{"formula": "Ca2SeSO6", "sg": "Pmn2_1", "xc": "HSE06@PBE", "calculated E_gap [eV]": 5.76}